DFT results

HfWZn4 in #216, neutral hafnium-on-zinc antisite (Hf_Zn), 24-atom cell, from the pure elements by MS0 (remark: doubtful: it includes the strain energy of another functional's geometry) → formation energy E_f 0.92 eV
InGa2AlSb4 in P-4m2, neutral Al-on-Sb antisite (next to 2 Ga and 2 In), 32-atom cell, from the pure elements by DFT-PBEsol → formation energy E_f 1.43 eV
Y4BiAs2Se in #10, neutral vacancy on the arsenic sublattice (V_As) (site 1 of 2), 32-atom cell, from the pure elements by DFT-HSE06 (remark: doubtful: it includes the strain energy of another functional's geometry) → formation energy E_f 4.32 eV
CaMg11Pd in #12, neutral vacancy on the calcium sublattice (V_Ca), 52-atom cell, from the pure elements by DFT-r2SCAN → formation energy E_f 2.31 eV
MgBeCd2Te4 in Cm, neutral Cd vacancy (site 2 of 2), 48-atom cell, from the pure elements by r2SCAN+D3(BJ)-ATM+SOC (remark: doubtful: it includes the strain energy of another functional's geometry) → formation energy E_f 2.52 eV
Y8GeAs4S3 in R-3m, neutral Y vacancy (next to 3 As, 1 Ge and 2 S), 32-atom cell, from the pure elements by r2SCAN+SOC (remark: doubtful: it includes the strain energy of another functional's geometry) → formation energy E_f 4.37 eV
Zr6NiGa2 in #189, neutral interstitial gallium (Ga_i), 27-atom cell, from the pure elements by r2SCAN+rVV10 (remark: doubtful) → formation energy E_f 0.75 eV
Ti5C3P2 in #166, neutral vacancy on the titanium sublattice (V_Ti) (site 3 of 3), 40-atom cell, from the pure elements by PET-OMAD-S (machine-learned potential) → formation energy E_f 6.32 eV
Pt9CuZn2 in #123, neutral copper-on-platinum antisite (Cu_Pt) (site 1 of 4), 48-atom cell, from the pure elements by rev-vdW-DF2 (remark: doubtful: it includes the strain energy of another functional's geometry) → formation energy E_f 0.12 eV
La6Al2O in #225, neutral aluminum-on-lanthanum antisite (Al_La), 36-atom cell, from the pure elements by DFT-r2SCAN (remark: doubtful) → formation energy E_f 0.45 eV
GaAl7As4Sb4 in #160, neutral vacancy on the antimony sublattice (V_Sb) (site 2 of 4), 48-atom cell, from the pure elements by DFT (LDA) (remark: doubtful: it includes the strain energy of another functional's geometry) → formation energy E_f 3.26 eV
PtPdIn in #12, neutral vacancy on the platinum sublattice (V_Pt) (next to 4 In, 6 Pd and 2 Pt), 36-atom cell, from the pure elements by mBEEF (remark: doubtful: it includes the strain energy of another functional's geometry) → formation energy E_f 0.73 eV
Mg2Sc2Pt3 in #166, neutral scandium-on-platinum antisite (Sc_Pt) (14-fold site), 49-atom cell, from the pure elements by PET-OMat-S (machine-learned potential) → formation energy E_f 1.90 eV
Sn2AsTe in P-3m1, neutral Sn vacancy (next to 6 As), 36-atom cell, from the pure elements by optB88-vdW (remark: doubtful: it includes the strain energy of another functional's geometry) → formation energy E_f 1.00 eV
Ti4CuGaN2 in P-6m2, neutral Ga-on-N antisite, 32-atom cell, from the pure elements by DFT-HSE06 (remark: doubtful: it includes the strain energy of another functional's geometry) → formation energy E_f 7.90 eV
MgLaSn in #129, neutral interstitial carbon (C_i), 24-atom cell, from the pure elements by mBEEF (remark: doubtful: it includes the strain energy of another functional's geometry) → formation energy E_f 0.91 eV
Nb2Ti3C5 in #166, neutral vacancy on the titanium sublattice (V_Ti) (site 1 of 2), 40-atom cell, from the pure elements by r2SCAN+SOC (remark: doubtful: it includes the strain energy of another functional's geometry) → formation energy E_f 7.82 eV
ZrNb5N6 in #155, neutral vacancy on the niobium sublattice (V_Nb) (site 2 of 2), 48-atom cell, from the pure elements by vdW-DF3-opt1 (remark: doubtful: it includes the strain energy of another functional's geometry) → formation energy E_f 2.11 eV
VCo2Pt in #123, neutral vacancy on the vanadium sublattice (v_V), 32-atom cell, from the pure elements by r2SCAN+rVV10 (remark: doubtful) → formation energy E_f 2.27 eV
TiMoSi2C4 in #156, neutral carbon-on-silicon antisite (C_Si) (site 2 of 2), 32-atom cell, from the pure elements by DFT-PBEsol → formation energy E_f 4.05 eV
Ga3Al4P7 in R3, neutral P vacancy (next to 2 Al and 2 Ga), 28-atom cell, from the pure elements by DFT-HSE06 → formation energy E_f 4.39 eV
In4GaAl2As7 in Cm, neutral As vacancy (site 4 of 7), 42-atom cell, from the pure elements by DFT (LDA) (remark: doubtful: it includes the strain energy of another functional's geometry) → formation energy E_f 2.80 eV
MgAu2Bi in P4/mmm, neutral Bi vacancy, 32-atom cell, from the pure elements by DFT-HSE06 (remark: doubtful: it includes the strain energy of another functional's geometry) → formation energy E_f 0.50 eV
La2AgBi in #123, neutral silver-on-lanthanum antisite (Ag_La), 32-atom cell, from the pure elements by PET-MAD-S 1.6 (machine-learned potential) → formation energy E_f 1.19 eV
ZrSb in #63, neutral vacancy on the antimony sublattice (V_Sb) (9-fold site), 36-atom cell, Sb-rich by PET-OMat-S (machine-learned potential) → formation energy E_f 2.86 eV
YTi2Rh2 in #139, neutral vacancy on the yttrium sublattice (V_Y), 25-atom cell, from the pure elements by DFT-PBEsol → formation energy E_f 3.91 eV
Sr2PtNiO6 in R-3, neutral O vacancy, 40-atom cell, from the pure elements by DFT-PBEsol → formation energy E_f 1.31 eV
Ca5Ag3 in #69, neutral vacancy on the silver sublattice (V_Ag) (10-fold site), 32-atom cell, Ag-rich by MACE-MPA-0 (machine-learned potential) → formation energy E_f 1.15 eV
K2ZrTaO6 in Fm-3m, neutral Zr vacancy, 40-atom cell, from the pure elements by SOGGA (remark: doubtful: it includes the strain energy of another functional's geometry) → formation energy E_f 17.64 eV
Ti5CN4 in #139, neutral vacancy on the carbon sublattice (V_C), 50-atom cell, from the pure elements by SevenNet-0 (machine-learned potential) → formation energy E_f 0.94 eV
Ga8P3As2Sb3 in P3m1, neutral Ga-on-Sb antisite (site 3 of 3), 48-atom cell, from the pure elements by r2SCAN+rVV10 (remark: doubtful) → formation energy E_f 0.67 eV
CaMg8Rh4 in #12, neutral magnesium-on-rhodium antisite (Mg_Rh), 26-atom cell, from the pure elements by DFT-r2SCAN → formation energy E_f 1.10 eV